compound & system & theory & remark & net Bader charge of the rhodium atom in the ground state [e] & Bader charge of Rh with the core hole (hole charge included) [e] \\
\hline
pristine Rh(111) & surface Rh atom (bonded to H and 9 Rh; level with the adsorbate-free surface's top heavy atom; one of 6 alike) beside reacted SiH3(NMe2) (split into C2H6NSi (on Rh) and 3 × H (on Rh)), coverage 1.01 per nm² & r²SCAN on r²SCAN+rVV10 geometries & other products may be lower & -0.01 & -0.13 \\